{"formula": "TiCl3", "sg": "C2/c", "case": "at 300 K", "xc": "r²SCAN+U+rVV10", "median velocity of phonons carrying heat along the best-conducting direction [km/s]": 1.9, "median phonon scattering time for heat-carrying modes in the direction of best heat conduction [ps]": 6.2}
{"formula": "PtSe2O5", "sg": "C2/c", "case": "temp. 300 K", "xc": "r²SCAN+rVV10", "median velocity of phonons carrying heat along the best-conducting direction [km/s]": 1.5, "median phonon scattering time for heat-carrying modes in the direction of best heat conduction [ps]": 10}
{"formula": "BiSiTe3", "sg": "R-3", "case": "temp. 600 K", "xc": "r²SCAN+rVV10", "median velocity of phonons carrying heat along the best-conducting direction [km/s]": 1.2, "median phonon scattering time for heat-carrying modes in the direction of best heat conduction [ps]": 13}
{"formula": "SbOSe", "sg": "C2", "case": "temp. 600 K", "xc": "r²SCAN+rVV10", "median velocity of phonons carrying heat along the best-conducting direction [km/s]": 1.4, "median phonon scattering time for heat-carrying modes in the direction of best heat conduction [ps]": 2.7}
{"formula": "V8N", "sg": "P4_2/mnm", "case": "temp. 600 K", "xc": "r2SCAN", "median velocity of phonons carrying heat along the worst-conducting direction [km/s]": 2.2, "median phonon lifetime (heat-carrying modes, minimum-κ direction) [ps]": 9.8}
{"formula": "CaCuVTe3", "sg": "P2_1/m", "case": "temp. 300 K", "xc": "r²SCAN+rVV10", "median velocity of phonons carrying heat along the worst-conducting direction [km/s]": 1.5, "median phonon lifetime (heat-carrying modes, minimum-κ direction) [ps]": 16}
{"formula": "KGdS2", "sg": "R-3m", "case": "temp. 600 K", "xc": "r²SCAN+rVV10", "median velocity of phonons carrying heat along the worst-conducting direction [km/s]": 1.6, "median phonon lifetime (heat-carrying modes, minimum-κ direction) [ps]": 13}
{"formula": "W3MoSe8", "sg": "P-6m2", "case": "at 600 K", "xc": "r²SCAN+rVV10", "median velocity of phonons carrying heat along the best-conducting direction [km/s]": 2.2, "median phonon scattering time for heat-carrying modes in the direction of best heat conduction [ps]": 22}